Simulation summary

* YNiP (P63/mmc), neutral P vacancy, 36-atom cell, from the pure elements: GGA-PBEsol ΔE_f 4.45 eV
* Fe2Ni3Cu (1 1 0) (No. 123), 7.0 Å slab: N12 (remark: doubtful: it includes the strain energy of another functional's geometry) E_surf 2.42 J/m^2
* Si2C (I-4m2), neutral Si vacancy (next to 4 C), 54-atom cell, Si-rich: HSE06 (remark: doubtful: it includes the strain energy of another functional's geometry) ΔE_f 4.07 eV
* Ti2Cl3Br3 (No. 189), neutral native Cl interstitial (Cl(i)), simulation box of 24 atoms: HSE06+D3(BJ) calculated E_LUMO − E_HOMO 0.000 eV
* Nb5Al3 (I4/mcm), (101) surface, 6.8 Å film: HSE06 (remark: doubtful: it includes the strain energy of another functional's geometry) E_surf 2.34 J/m^2
* NaGaPH (No. 36): GGA-PBEsol (remark: doubtful) effective mass of electrons 0.32 m0
* γ-SrRh2As2 (1 0 0), 6.0 Å slab: r²SCAN E_surf 1.11 J/m^2
* HfTi5N4O6 (Cm), V substituting for Ti (site 2 of 5), 1 in 15: GGA-PBEsol M_tot per cell 1 μB, highest spin moment of any atom 0.519 μB